DFT results

According to PET-OMat-S (machine-learned potential), a neutral Ni-site vacancy (V_Ni) (4-fold site) in triclinic HfZrTiPdNi3As4 (P1) (33-atom supercell, referenced to the pure elements) has a formation enthalpy of 1.03 eV.
According to HSE06, a neutral Ga vacancy (5-fold site) in Y2Au4ZnGa3 (P-4m2) (30-atom cell, from the pure elements) (remark: doubtful: it includes the strain energy of another functional's geometry) has a formation enthalpy of 1.13 eV.
According to LDA, the neutral O interstitial (O_i) in triclinic In3Ga5Se4S4 (P1) (32-atom supercell, referenced to the pure elements) (remark: doubtful: it includes the strain energy of another functional's geometry) has a formation enthalpy of -2.05 eV.
According to PET-MAD-S 1.6+D3(BJ) (machine-learned potential), a neutral Hf vacancy (site 5 of 5) in HfSSe (P3m1) (45-atom cell, from the pure elements) has a formation enthalpy of 7.70 eV.
According to LDA, neutral antisite Fe on the Ti sublattice (Fe_Ti) (site 3 of 3) in monoclinic Ti5FeN6 (C2/m) (36-atom supercell, referenced to the pure elements) (remark: not the ground state; doubtful: it includes the strain energy of another functional's geometry) has a formation enthalpy of 4.40 eV.
According to r2SCAN, a neutral Zn-site vacancy (V_Zn) (next to 4 Au, 4 Ca and 3 Zn) in triclinic Ca3Au4Zn7 (P-1) (28-atom supercell, referenced to the pure elements) has a formation enthalpy of 0.65 eV.
According to PBEsol, a neutral Ni-site vacancy (V_Ni) in cubic TaNi3 (Pm-3n) (supercell of 32 atoms, under nickel-rich conditions) has a formation enthalpy of 1.49 eV.
At the HSE06 level, neutral antisite Sn on the Au sublattice (Sn_Au) in tetragonal SrAu2ZnSn (I-4m2) (25-atom supercell, referenced to the pure elements) (remark: doubtful: it includes the strain energy of another functional's geometry) shows a formation enthalpy of 0.35 eV.
According to HSE06, a neutral Cu-site vacancy (V_Cu) in monoclinic Tl2Cu2HfSe4 (C2/m) (27-atom supercell, referenced to the pure elements) (remark: doubtful: it includes the strain energy of another functional's geometry) has a formation enthalpy of 1.05 eV.
At the PBEsol level, the neutral C interstitial (C_i) in hexagonal Sr2NiCuAs2 (P-6m2) (24-atom supercell, referenced to the pure elements) (remark: doubtful) shows a formation enthalpy of 2.63 eV.
At the LDA level, a neutral N-site vacancy (V_N) (site 1 of 2) in rhombohedral Sc5N4 (R-3m) (supercell of 36 atoms, under nitrogen-rich conditions) (remark: doubtful: it includes the strain energy of another functional's geometry) shows a formation enthalpy of 5.27 eV.
At the HSE06 level, a neutral Ga-site vacancy (V_Ga) (site 2 of 4) in monoclinic In2Ga6P7As (Cm) (32-atom supercell, referenced to the pure elements) (remark: doubtful: it includes the strain energy of another functional's geometry) shows a formation enthalpy of 4.53 eV.